Simulation summary

According to LAK with a full core hole on r2SCAN geometries, an O atom (neighbours Ga at 1.90 Å (which has 4 O), Zn at 2.04 Å (4 O), Zn at 2.19 Å (4 O), In at 2.21 Å (5 O); 2.19 Å from the defect) at an O vacancy (charge 0; the missing O was bonded to 3 In and 1 Zn; nearest metals In at 2.2 Å, In at 2.3 Å, Zn at 2.4 Å, Zn at 3.2 Å and Zn at 3.2 Å) in a-InGaZnO (In:Ga:Zn = 2:1:3) (broadening = 1 eV, energy calibrated to expt. ZnO peak) (remark: not checked against measurements; a learned potential made the glass; it may ionize in a larger cell; includes a lasting rearrangement of the glass) has an O K-edge absorption cross section at the 1st of 2 peaks of 1.17 Mb and an O K-edge absorption cross section at the 2nd of 2 peaks of 0.40 Mb.
According to r2SCAN with half a core hole, an O atom (neighbours Ga at 1.83 Å (which has 4 O), Zn at 1.95 Å (4 O), In at 2.08 Å (5 O)) in a-InGaZnO (In:Ga:Zn = 3:1:1) (pristine, quenched model 8, 1 eV broadening, energies calibrated against the measured ZnO peak) (remark: not checked against measurements; a learned potential made the glass) has an O K-edge absorption cross section at the 1st of 2 peaks of 1.18 Mb and an O K-edge absorption cross section at the 2nd of 2 peaks of 0.68 Mb.
According to r2SCAN with a full core hole, the mean spectrum of 8 random O atoms in amorphous ternary oxide containing indium and zinc in a mole ratio of 5 to 1 (pristine, quenched model 2, 1 eV broadening, energies calibrated against the measured ZnO peak) (remark: not checked against measurements; a learned potential made the glass) has an O K-edge absorption cross section at the 1st of 3 peaks of 0.94 Mb, an O K-edge absorption cross section at the 2nd of 3 peaks of 0.65 Mb and a σ$_{abs}$ at the 3rd of 3 O K-edge peaks of 0.65 Mb.
At the r2SCAN with a full core hole level, an O atom (neighbours Ga at 1.75 Å (which has 3 O), Zn at 1.98 Å (4 O), In at 2.25 Å (6 O); 3.41 Å from the defect) at an O vacancy (charge +2; the missing O was bonded to 2 In and 1 Ga; nearest metals Ga at 2.4 Å, In at 2.4 Å, In at 2.4 Å, Zn at 3.0 Å and In at 3.6 Å) in a-InGaZnO (In:Ga:Zn = 1:2:1) (broadening = 1 eV, energy calibrated to expt. ZnO peak) (remark: not checked against measurements; a learned potential made the glass) shows an O K-edge absorption cross section at the 1st of 4 peaks of 0.55 Mb, an O K-edge absorption cross section at the 2nd of 4 peaks of 1.04 Mb, a σ$_{abs}$ at the 3rd of 4 O K-edge peaks of 0.74 Mb and an oxygen K-edge X-ray absorption cross section at peak 4 of 4 of 0.36 Mb.
At the r2SCAN with a full core hole level, an O atom (neighbours Ga at 1.82 Å (which has 4 O), Ga at 1.89 Å (5 O), Ga at 2.00 Å (5 O)) in amorphous ternary oxide containing gallium and zinc in a mole ratio of 2 to 1 (pristine, quenched model 8, 1 eV broadening, energies calibrated against the measured ZnO peak) (remark: not checked against measurements; a learned potential made the glass) shows an O K-edge absorption cross section at the 1st of 3 peaks of 1.00 Mb, an O K-edge absorption cross section at the 2nd of 3 peaks of 0.72 Mb and a σ$_{abs}$ at the 3rd of 3 O K-edge peaks of 0.86 Mb.
According to r2SCAN with half a core hole, an O atom (neighbours In at 2.10 Å (which has 6 O), In at 2.12 Å (5 O), In at 2.21 Å (6 O), Ga at 2.29 Å (5 O)) in amorphous In-Ga oxide (In:Ga = 2:1) (defect-free, quenched sample 5, 1 eV broadening, energy scale calibrated to ZnO's measured peak) (remark: not checked against measurements; a learned potential made the glass) has an O K-edge absorption cross section at the 1st of 4 peaks of 1.30 Mb, an O K-edge absorption cross section at the 2nd of 4 peaks of 0.78 Mb, a σ$_{abs}$ at the 3rd of 4 O K-edge peaks of 0.90 Mb and an oxygen K-edge X-ray absorption cross section at peak 4 of 4 of 0.63 Mb.
According to r2SCAN with half a core hole, an O atom (neighbours Ga at 1.82 Å (which has 4 O), Ga at 1.86 Å (3 O), Zn at 1.95 Å (3 O); 2.93 Å from the defect) at an O vacancy (charge 0; the missing O was bonded to 3 Ga; nearest metals Ga at 1.4 Å, Ga at 1.6 Å, Ga at 2.6 Å, Ga at 3.3 Å and Ga at 3.3 Å) in amorphous ternary oxide containing gallium and zinc in a mole ratio of 5 to 1 (broadening = 1 eV, energy calibrated to expt. ZnO peak) (remark: not checked against measurements; a learned potential made the glass; includes a lasting rearrangement of the glass) has an O K-edge absorption cross section at the 1st of 3 peaks of 0.90 Mb, an O K-edge absorption cross section at the 2nd of 3 peaks of 1.26 Mb and a σ$_{abs}$ at the 3rd of 3 O K-edge peaks of 0.81 Mb.
According to r2SCAN with a full core hole, an O atom (neighbours Ga at 1.87 Å (which has 4 O), Zn at 1.99 Å (4 O), Zn at 2.12 Å (4 O), Zn at 2.16 Å (4 O)) in amorphous ternary oxide containing gallium and zinc in a mole ratio of 1 to 2 (pristine, quenched model 1, 1 eV broadening, energies calibrated against the measured ZnO peak) (remark: not checked against measurements; a learned potential made the glass) has an O K-edge absorption cross section at the 1st of 2 peaks of 1.56 Mb and an O K-edge absorption cross section at the 2nd of 2 peaks of 0.52 Mb.
According to r2SCAN with a full core hole, an O atom (neighbours Ga at 1.85 Å (which has 4 O), Ga at 1.87 Å (4 O), Zn at 2.00 Å (3 O), Zn at 2.43 Å (4 O); 3.48 Å from the defect) at an O vacancy (charge 0; the missing O was bonded to 2 Ga and 1 Zn; nearest metals Ga at 1.4 Å, Zn at 1.8 Å, Ga at 2.1 Å, Ga at 3.3 Å and Zn at 3.3 Å) in amorphous ternary oxide containing gallium and zinc in a mole ratio of 1 to 1 (broadening = 1 eV, energy calibrated to expt. ZnO peak) (remark: not checked against measurements; a learned potential made the glass) has a σ$_{abs}$ at the only O K-edge peak of 1.18 Mb.
At the r2SCAN with half a core hole level, an O atom (neighbours Ga at 1.83 Å (which has 4 O), Ga at 1.89 Å (5 O), Ga at 2.14 Å (5 O); 1.59 Å from the defect) at an O vacancy (charge +2; the missing O was bonded to 3 Ga; nearest metals Ga at 1.4 Å, Ga at 2.0 Å, Ga at 2.3 Å, Ga at 2.7 Å and Ga at 3.3 Å) in amorphous Ga2O3 (1 eV broadening, energy scale calibrated to ZnO's measured peak) (remark: not checked against measurements; a learned potential made the glass) shows an O K-edge absorption cross section at the 1st of 2 peaks of 0.84 Mb and an O K-edge absorption cross section at the 2nd of 2 peaks of 1.19 Mb.
At the LAK with a full core hole on r2SCAN geometries level, an O atom (neighbours Zn at 2.01 Å (which has 4 O), Ga at 2.02 Å (3 O), In at 2.21 Å (5 O), In at 2.21 Å (4 O); 2.51 Å from the defect) at an O vacancy (charge 0; the missing O was bonded to 2 In and 1 Ga; nearest metals Ga at 1.4 Å, In at 1.7 Å, In at 2.3 Å, Ga at 3.3 Å and Zn at 3.8 Å) in reduced-density amorphous InGaZnO$_4$ (ρ = 4.75 g cm⁻³) (broadening = 1 eV, energy calibrated to expt. ZnO peak) (remark: not checked against measurements; a learned potential made the glass) shows an O K-edge absorption cross section at the 1st of 4 peaks of 0.89 Mb, an O K-edge absorption cross section at the 2nd of 4 peaks of 0.83 Mb, a σ$_{abs}$ at the 3rd of 4 O K-edge peaks of 0.42 Mb and an oxygen K-edge X-ray absorption cross section at peak 4 of 4 of 0.40 Mb.
According to LAK with a full core hole on r2SCAN geometries, an O atom (neighbours Zn at 2.01 Å (which has 5 O), In at 2.11 Å (5 O), In at 2.17 Å (6 O), In at 2.26 Å (6 O)) in a-InGaZnO (In:Ga:Zn = 3:2:1) (pristine, quenched model 6, 1 eV broadening, energies calibrated against the measured ZnO peak) (remark: not checked against measurements; a learned potential made the glass) has an O K-edge absorption cross section at the 1st of 4 peaks of 0.67 Mb, an O K-edge absorption cross section at the 2nd of 4 peaks of 0.69 Mb, a σ$_{abs}$ at the 3rd of 4 O K-edge peaks of 0.89 Mb and an oxygen K-edge X-ray absorption cross section at peak 4 of 4 of 0.43 Mb.
At the r2SCAN with half a core hole level, an O atom (neighbours Zn at 1.91 Å (which has 4 O), Zn at 2.02 Å (4 O), Zn at 2.03 Å (4 O), In at 2.19 Å (5 O)) in amorphous In-Ga-Zn oxide (In:Ga:Zn = 1:1:2) (defect-free, quenched sample 8, 1 eV broadening, energy scale calibrated to ZnO's measured peak) (remark: not checked against measurements; a learned potential made the glass) shows an O K-edge absorption cross section at the 1st of 4 peaks of 0.90 Mb, an O K-edge absorption cross section at the 2nd of 4 peaks of 1.19 Mb, a σ$_{abs}$ at the 3rd of 4 O K-edge peaks of 0.45 Mb and an oxygen K-edge X-ray absorption cross section at peak 4 of 4 of 0.42 Mb.
According to r2SCAN with half a core hole, an O atom (neighbours Zn at 1.90 Å (which has 4 O), Zn at 1.95 Å (4 O), Zn at 2.01 Å (4 O), In at 2.16 Å (5 O)) in amorphous In-Zn oxide (In:Zn = 1:3) (defect-free, quenched sample 7, 1 eV broadening, energy scale calibrated to ZnO's measured peak) (remark: not checked against measurements; a learned potential made the glass) has an O K-edge absorption cross section at the 1st of 2 peaks of 1.27 Mb and an O K-edge absorption cross section at the 2nd of 2 peaks of 0.56 Mb.
According to r2SCAN with half a core hole, an O atom (neighbours In at 2.09 Å (which has 5 O), In at 2.12 Å (5 O), In at 2.13 Å (6 O)) in amorphous ternary oxide containing indium and zinc in a mole ratio of 2 to 1 (pristine, quenched model 1, 1 eV broadening, energies calibrated against the measured ZnO peak) (remark: not checked against measurements; a learned potential made the glass) has an O K-edge absorption cross section at the 1st of 2 peaks of 1.22 Mb and an O K-edge absorption cross section at the 2nd of 2 peaks of 0.75 Mb.
According to r2SCAN with a full core hole, an O atom (neighbours Ga at 1.83 Å (which has 4 O), Zn at 1.92 Å (4 O), Zn at 1.93 Å (4 O)) in a-InGaZnO (In:Ga:Zn = 1:3:6) (pristine, quenched model 8, 1 eV broadening, energies calibrated against the measured ZnO peak) (remark: not checked against measurements; a learned potential made the glass) has an O K-edge absorption cross section at the 1st of 3 peaks of 1.16 Mb, an O K-edge absorption cross section at the 2nd of 3 peaks of 0.92 Mb and a σ$_{abs}$ at the 3rd of 3 O K-edge peaks of 0.41 Mb.
At the LAK with a full core hole on r2SCAN geometries level, an O atom (neighbours Ga at 1.85 Å (which has 4 O), In at 2.02 Å (5 O), In at 2.09 Å (5 O)) in a-InGaZnO (In:Ga:Zn = 4:1:1) (quench 6, defect-free, rearranged to lower energy, 1 eV broadening, energies calibrated to expt. ZnO peak) (remark: not checked against measurements; a learned potential made the glass) shows an O K-edge absorption cross section at the 1st of 3 peaks of 0.79 Mb, an O K-edge absorption cross section at the 2nd of 3 peaks of 0.96 Mb and a σ$_{abs}$ at the 3rd of 3 O K-edge peaks of 0.31 Mb.
According to LAK with a full core hole on r2SCAN geometries, an O atom (neighbours Ga at 2.04 Å (which has 5 O), In at 2.13 Å (5 O), Ga at 2.17 Å (5 O), In at 2.18 Å (5 O)) in amorphous In-Ga-Zn oxide (In:Ga:Zn = 2:3:1) (defect-free, quenched sample 6, rearranged to a lower form, 1 eV broadening, energy scale calibrated to ZnO's measured peak) (remark: not checked against measurements; a learned potential made the glass) has an O K-edge absorption cross section at the 1st of 2 peaks of 1.12 Mb and an O K-edge absorption cross section at the 2nd of 2 peaks of 0.67 Mb.
At the r2SCAN with a full core hole level, an O atom (neighbours Ga at 1.83 Å (which has 4 O), In at 2.12 Å (5 O), In at 2.26 Å (6 O)) in amorphous In-Ga oxide (In:Ga = 1:2) (defect-free, quenched sample 5, 1 eV broadening, energy scale calibrated to ZnO's measured peak) (remark: not checked against measurements; a learned potential made the glass) shows a σ$_{abs}$ at the only O K-edge peak of 1.23 Mb.
According to r2SCAN with half a core hole, an O atom (neighbours Zn at 1.91 Å (which has 3 O), Zn at 1.93 Å (4 O), Zn at 2.02 Å (4 O), Zn at 2.03 Å (4 O)) in amorphous ternary oxide containing indium and zinc in a mole ratio of 1 to 5 (pristine, quenched model 4, 1 eV broadening, energies calibrated against the measured ZnO peak) (remark: not checked against measurements; a learned potential made the glass) has an O K-edge absorption cross section at the 1st of 2 peaks of 0.90 Mb and an O K-edge absorption cross section at the 2nd of 2 peaks of 1.07 Mb.
According to r2SCAN with half a core hole, an O atom (neighbours Ga at 1.83 Å (which has 5 O), Ga at 1.85 Å (5 O), In at 2.35 Å (7 O)) in amorphous In-Ga-Zn oxide (In:Ga:Zn = 1:4:1) (defect-free, quenched sample 5, 1 eV broadening, energy scale calibrated to ZnO's measured peak) (remark: not checked against measurements; a learned potential made the glass) has an O K-edge absorption cross section at the 1st of 5 peaks of 0.83 Mb, an O K-edge absorption cross section at the 2nd of 5 peaks of 0.99 Mb, a σ$_{abs}$ at the 3rd of 5 O K-edge peaks of 1.07 Mb, an oxygen K-edge X-ray absorption cross section at peak 4 of 5 of 1.00 Mb and an oxygen K-edge X-ray absorption cross section at peak 5 of 5 of 0.44 Mb.
At the r2SCAN with half a core hole level, an O atom (neighbours Zn at 1.92 Å (which has 3 O), Zn at 1.95 Å (4 O), Zn at 2.01 Å (4 O), Zn at 2.20 Å (4 O)) in amorphous ternary oxide containing gallium and zinc in a mole ratio of 1 to 5 (pristine, quenched model 2, 1 eV broadening, energies calibrated against the measured ZnO peak) (remark: not checked against measurements; a learned potential made the glass) shows an O K-edge absorption cross section at the 1st of 3 peaks of 1.09 Mb, an O K-edge absorption cross section at the 2nd of 3 peaks of 1.15 Mb and a σ$_{abs}$ at the 3rd of 3 O K-edge peaks of 0.59 Mb.
According to r2SCAN with a full core hole, an O atom (neighbours In at 2.14 Å (which has 5 O), In at 2.21 Å (5 O), In at 2.27 Å (5 O), In at 2.31 Å (6 O)) in amorphous ternary oxide containing indium and gallium in a mole ratio of 3 to 1 (pristine, quenched model 6, 1 eV broadening, energies calibrated against the measured ZnO peak) (remark: not checked against measurements; a learned potential made the glass) has an O K-edge absorption cross section at the 1st of 2 peaks of 1.21 Mb and an O K-edge absorption cross section at the 2nd of 2 peaks of 0.73 Mb.
According to r2SCAN with a full core hole, an O atom (neighbours Ga at 1.88 Å (which has 4 O), In at 2.10 Å (6 O), In at 2.25 Å (5 O), Zn at 2.44 Å (5 O); 3.33 Å from the defect) at an O vacancy (charge +2; the missing O was bonded to 3 In and 1 Ga; nearest metals Ga at 2.0 Å, In at 2.3 Å, In at 2.4 Å, In at 2.9 Å and In at 3.5 Å) in a-InGaZnO (In:Ga:Zn = 10:1:1) (broadening = 1 eV, energy calibrated to expt. ZnO peak) (remark: not checked against measurements; a learned potential made the glass; includes a lasting rearrangement of the glass) has an O K-edge absorption cross section at the 1st of 3 peaks of 0.92 Mb, an O K-edge absorption cross section at the 2nd of 3 peaks of 0.91 Mb and a σ$_{abs}$ at the 3rd of 3 O K-edge peaks of 0.98 Mb.